Ag3VTe4 (space group P-43m), (311) surface by r²SCAN+rVV10 (remark: may be polar) => surface energy 0.47 J/m2
BaIrAs2 (space group C2/m), (11-1) surface by r²SCAN => surface energy 0.68 J/m2
Li$_{6}$CuAl$_{2}$(22$\bar{4}$3) surface (space group R$\bar{3}$m, #166) by r²SCAN => surface energy 0.74 J/m2
NaYSiO$_{4}$(201) surface (space group Pnma, #62) by r²SCAN => surface energy 1.11 J/m2